Computed values

A substitutional Sb impurity at the Ge site (next to 1 Ge, 1 Si and 2 Sn) in Si6Ge3CSn2 (P1) (1 in 12) was studied in SevenNet-l3i5 (machine-learned potential), where its ΔE_sub equals 0.48 eV.

Within r2SCAN meta-GGA, TaAsO (P21/c) is found to have a minimum nearest-neighbour distance of 1.979 Å.

A (001)-oriented film of CsI (about 12 Å thick, with Rb for the outermost Cs) was studied in PBE+D3, where its valence band maximum below the vacuum level equals 5.55 eV.

A (100) film of VO2 (about 9 Å thick, with S for the outermost O) was studied in AM05, where its work function Φ equals 5.75 eV.

The (11-20) surface of Mg3SSe2 (P3m1) (6.2 Å film) was studied in DFT-LDA (remark: doubtful: it includes the strain energy of another functional's geometry), where its surface energy γ equals 0.63 J/m2.

Within BLYP, the (100) surface of monoclinic CoGe (C2/m) (17.4 Å film) is found to have a DOS near EF (about ±0.2 eV) of 0.685 states/eV per atom.

Within DFT (PBE), the AuLiTe4 (010) surface (P2/c) (4.4 Å film) is found to have an E_vac − E_CBM of 4.07 eV.

Within r2SCAN meta-GGA, MoTa3O8 (Cm) is found to have a V/N of 13.2 A^3/atom.

A substitutional In impurity at the Cd site (next to 3 Se and 1 Te) in Cd3Hg3Se2Te4 (P3m1) (1 in 9) was studied in SevenNet-l3i5+D3(BJ) (machine-learned potential), where its ΔE_sub equals 0.19 eV.

MnFePdNi3Pt2 (Amm2) was studied in DFT (PBE), where its DOS near EF (about ±0.4 eV) equals 0.818 states/eV per atom, its electron spin polarization in an energy window around EF equals -24.83 % and its largest atomic spin magnetic moment equals 3.608 Bohr magnetons.

Within PET-OMat-S (machine-learned potential), Ta3Hf4TiSi8 (Pmm2) is found to have a V/N of 16.8 A^3/atom.

MnCrIr6Si8 (R3) was studied in PET-OMat-S (machine-learned potential), where its V/N equals 13.6 A^3/atom.

Within PET-OMAD-S+D3(BJ) (machine-learned potential), Bi2InSbTe6 (Pm) is found to have a G_Hill of 18.67 GPa, a VRH Young's modulus of 49.38 GPa and an isotropic Poisson ratio (VRH) of 0.323.

Within WC, a substitutional Na impurity at the Mg site in Mg2CoO4 (Fd-3m) (1 in 8) (remark: doubtful) is found to have a net magnetic moment of the simulation cell (spin only) of 0.001 Bohr magnetons and a largest atomic spin magnetic moment of 2.969 Bohr magnetons.

A sheet of YOI (P4/nmm) (1 layer) was studied in PBE+D3(BJ), where its cleaving energy equals 0.30 J/m2.

Within DFT (PBEsol), a substitutional Zn impurity at the Al site in Ga3Al2N5 (I-4m2) (10% Zn) (remark: doubtful) is found to have a net magnetic moment of the simulation cell (spin only) of 0.495 Bohr magnetons and a largest atomic spin magnetic moment of 0.046 Bohr magnetons.

A free-standing 2D crystal of PbGeS3 (P21/c) (1 layer) was studied in rev-vdW-DF2, where its valence band maximum below the vacuum level equals 6.10 eV.

A neutral Au-site vacancy (site 1 of 4) in Au3Ag (R-3m) (32-atom cell) was studied in DFT (PBEsol), where its average displacement of first-nearest-neighbor atoms away from the defect site equals -0.030 Å and its maximum displacement of a host atom from its unrelaxed position equals 0.069 Å.

Within DFT-LDA, In substituting for Li in β-LiAl (Fd-3m) (1 in 16) is found to have a DOS near EF (about ±0.4 eV) of 0.221 states/eV per atom.

Within MS2, Ge2SnSiO8 (Immm) is found to have a hole effective mass (harmonic mean over directions) of 1.357 m_0.

Within MACE-MPA-0 (machine-learned potential), AlInP2 (P-4m2) is found to have a V/N of 23.5 A^3/atom.

Within DFT (PBE), the D019 YAl3 (0001) surface (P63/mmc) (4.6 Å film) is found to have a DOS near EF (about ±0.2 eV) of 0.374 states/eV per atom.

the TiCu2 (001) surface (Cmcm) (6.5 Å film) was studied in PET-OMAD-S (machine-learned potential), where its surface energy γ equals 1.70 J/m2.

A sheet of TaWS4 (Cm) (2 layers) was studied in r2SCAN+rVV10, where its cleaving energy equals 0.40 J/m2.